Computed values

SrNi2Ge2 (space group I4/mmm), (001) surface by RPA, on RPBE's structures -> adsorption energy of H in the RPA -0.19 eV, adsorption energy of CO in the RPA -0.76 eV, adsorption energy of H less that of CO in the RPA 0.57 eV
Pt<sub>3</sub>Bi<sub>2</sub>S<sub>2</sub> (space group I2<sub>1</sub>3), (110) surface plane by RPA, on RPBE's structures -> adsorption energy of H in the RPA -0.64 eV, adsorption energy of CO in the RPA -1.72 eV, adsorption energy of H less that of CO in the RPA 1.08 eV
FePd<sub>2</sub> (space group P-3m1), (0001) surface plane by RPA, on RPBE's structures -> adsorption energy of H in the RPA -0.11 eV
Gd2Rh2Pb (space group Cmmm), (010) surface by RPA, on RPBE's structures -> adsorption energy of H in the RPA -0.81 eV
ZrTaSb (space group I4/mmm), (001) surface plane, sites: 1 by RPA, on RPBE's structures -> adsorption energy of H in the RPA 0.25 eV
Mg<sub>2</sub>WPt<sub>9</sub> (space group P4/mmm), (001) surface plane by RPA, on RPBE's structures -> adsorption energy of H in the RPA -0.51 eV, adsorption energy of CO in the RPA -1.70 eV, adsorption energy of H less that of CO in the RPA 1.19 eV
Pt<sub>2</sub>Al (space group Pnma), (001) surface plane by RPA, on RPBE's structures -> adsorption energy of H in the RPA -0.42 eV
Sc<sub>2</sub>Pd<sub>3</sub>Ag<sub>3</sub> (space group Pmmm), (001) surface plane, sites: 1 by RPA, on RPBE's structures -> adsorption energy of H in the RPA -0.38 eV